formula  space group  theory  result
BaCo8P4  I4/m  r²SCAN  resistivity × MFP, worst axis 40.2 ×10⁻¹⁶ Ω m²
InAl2Sb3  Cc  HSE06  calculated electronic band gap 1.6 eV
CaMnPdGe2  I-4m2  r²SCAN  calculated electronic band gap 0.0 eV
Ba2La4CuPtO10  Cmmm  r2SCAN shifted to the HSE06 gap  direct optical absorption onset E_onset at 1 μm⁻¹ 3.38 eV; calculated energy difference ΔE (absorption onset minus band gap) 0.04 eV; direct optical absorption onset E_onset at 10 μm⁻¹ 5.04 eV; direct contribution to the absorption coefficient at 589 nm 0.00 per μm; ideal PCE at 0.5 μm absorber thickness (direct transitions only) 1.6 %